DFT results

| compound | space group | system | method | remark | result |
|---|---|---|---|---|---|
| La1 Pd1 Ru1 Y1 | F4̄3m, no. 216 | - | vdW-DF3-opt1 | - | near-Fermi-level density of states (DOS, window half-width ≈ 0.2 eV) 0.593 states/eV per atom; mean Fermi velocity ⟨vF⟩ 3.521 10⁵ m/s |
| Cu1 Ni1 V2(110) slab | P4/mmm, no. 123 | slab thickness = 5.3 Å | PBEsol | - | surface energy γ 2.66 J m-2 |
| Mo1 Ta2 Ti1 | Immm, no. 71 | - | PET-MAD-S 1.6 (machine-learned potential) | - | Voigt–Reuss–Hill shear modulus 59.95 GPa; Hill Young's modulus EH 159.5 GPa; polycrystalline Poisson's ratio ν (Hill average) 0.330; vL (polycrystal) 4.420 km s⁻¹; transverse wave speed cT in a polycrystalline solid 2.225 km s⁻¹; Debye temperature from elastic constants 287.0 K |
| B3 Mo3 Ni1 | Cmcm, no. 63 | Nb_Mo defect (15-fold site), substitution level 1/18 | r2SCAN+rVV10 | - | near-Fermi-level density of states (DOS, window half-width ≈ 0.4 eV) 0.355 states/eV per atom |
| Ir2 Pd3(101̄1) slab | R3̄m, no. 166 | slab thickness = 9.4 Å | LDA | - | E_vac − EF 5.29 eV |
| Sc4C2F | R-3m | neutral F interstitial, 28-atom cell, from the pure elements | r2SCAN | doubtful: the cells may differ in a second way, such as a distortion that only some of them made, so their differences needn't come from the stated change | formation energy E_f -6.70 eV |
| ordered Cs₀.₂₅Rb₀.₇₅AuO | Imm2, no. 44 | - | r2SCAN | - | calculated band gap 1.77 eV |
| Mo5 Nb1 Ta2(100) slab | I4/mmm, no. 139 | slab thickness = 11.2 Å | r2SCAN | - | mean distance to the closest neighbouring atom 2.715 Å; film thickness (nucleus to nucleus) 9.016 Å; closest atom–atom distance 2.640 Å |
| Hf1 Mo1 O16 Zr6 | I222, no. 23 | - | PBEsol | - | formation energy per atom -3.28 eV per atom |
| Al1 Br1 S1 | C2/m, no. 12 | Mg_Al defect, substitution level 1/12 | PET-OMat-S+D3(BJ) (machine-learned potential) | - | energy of substitution 0.24 eV |
| Al3 V5 | I4̄m2, no. 119 | - | PET-OMAD-S (machine-learned potential) | - | volume per atom 13.7 Å³/atom |
| RuCoSi2 | P21 | (100) surface, 9.1 Å film | LDA | - | magnetization M 0.00 Bohr magnetons per atom |
| As2 P1 Pd8 | P1̄, no. 2 | V_Pd⁰ defect (11-fold site), 33-atom supercell | r2SCAN | - | near-Fermi-level density of states (DOS, window half-width ≈ 0.4 eV) 0.345 states/eV per atom |
| Ca3NiIn3Ge2 | P-62m | (10-10) surface, 6.3 Å film | PBEsol | - | E_vac − EF 3.56 eV |
| O1 Zr2(001) slab | Pnnm, no. 58 | slab thickness = 9.6 Å | HSEsol | - | E_vac − EF 3.15 eV |
| MoIr2 | - | (001) film, about 11 Å thick ({0001} on the underlying hexagonal axes), with Co for the outermost Ir | PBEsol | - | magnetization M 0.29 Bohr magnetons per atom |
| Cu1 Si1 Y1 | Pmmm, no. 47 | - | HSE12s | - | near-Fermi-level density of states (DOS, window half-width ≈ 0.4 eV) 0.374 states/eV per atom |
| Al2 Ga1 In3 Sb6 | P2, no. 3 | Si_Al defect, substitution level 1/4 | HSE06 | doubtful | energy of substitution 1.81 eV |
| Hf2Nb2CN2 | Imm2 | (100) surface, 4.4 Å film | PBEsol | - | near-Fermi-level density of states (DOS, window half-width ≈ 0.2 eV) 0.536 states/eV per atom |
| O2 Sc5 | C2/c, no. 15 | - | HSE06 | - | near-Fermi-level density of states (DOS, window half-width ≈ 0.4 eV) 0.671 states/eV per atom |
| In4PAs2Sb | P-4m2 | Se substituting for P, 1 in 4 | PBEsol | - | energy of substitution -0.21 eV |
| Ag1 Mg2 Ni1(110) slab | Fm3̄m, no. 225 | slab thickness = 6.7 Å | r2SCAN | - | near-Fermi-level density of states (DOS, window half-width ≈ 0.2 eV) 0.490 states/eV per atom |
| Ga1 Mg1 Pd1 | Pnma, no. 62 | - | PBEsol | - | volume per atom 16.2 Å³/atom |
| CsRbMg2Bi2 | P4mm | neutral Rb vacancy, 24-atom cell, from the pure elements | r2SCAN+D3(BJ)-ATM | - | formation energy E_f 1.91 eV |